Task: estimate the HSE06+D3(BJ) result for C6H8N2O2 (space group P2_1/c) (at 2 GPa).
Answer: calculated band gap 3.09 eV

Q: What does rMS-RPBEl give for Cr2FeGaN (space group P4/mmm) (+1.2% biaxial strain in the (001) plane) (remark: doubtful)?
A: The energy relative to the unstrained cell is 4.400 meV/atom and the mean in-plane stress, positive in tension is 5.005 GPa.

Q: What does WC give for lutetium oxide (space group Cmcm)?
A: The calculated band gap is 2.41 eV.
Measurements on Lu2O3 (cubic, Ia-3) find a band gap of 5.8 eV.

Task: estimate the MACE-MPA-0 (machine-learned potential) result for Mn3Zn11 (space group Immm) (-3% biaxial strain in the (001) plane).
Answer: energy relative to the unstrained cell 13.57 meV/atom and mean in-plane stress, positive in tension -5.163 GPa

Task: estimate the DFT (PBEsol) result for Cs3Se4Ta (space group I-42m) (remark: without LO-TO splitting).
Answer: highest zone-center phonon frequency 272 cm-1

Task: estimate the r2SCAN meta-GGA result for Cu3Ni5Sn4Zr4 (space group P-43m).
Answer: volume 15.7 Å³/atom

Q: What does r2SCAN meta-GGA give for FeNiCo16 (space group C2/m)?
A: The density is 8.979 g/cm³, the mean distance to the nearest neighbour is 2.465 Å, the lattice constant a is 8.242 Å, the lattice constant b is 7.451 Å, the lattice constant c is 7.049 Å and the β of the conventional cell is 115.4 °.

Task: estimate the rVV10 result for C6H6F8O6 (space group C2/c) (at 2 GPa).
Answer: hole mass (harmonic mean over directions) 2.249 m_e

Task: estimate the PET-MAD-S 1.6 (machine-learned potential) result for Al3BaH3Ra2Si3 (space group R3).
Answer: formation energy -0.44 eV/atom

Q: What does HSE06 hybrid DFT give for Ba2GaNbO6 (space group Fm-3m)?
A: The calculated band gap is 4.93 eV.

Task: estimate the DFT (PBEsol) result for IrPtSr2 (space group R3m).
Answer: volume 32.7 Å³/atom

Task: estimate the r2SCAN meta-GGA result for BeCdHgSe3 (space group P3m1) (-1% biaxial strain in the (0001) plane).
Answer: mean electron effective mass 0.09 m_e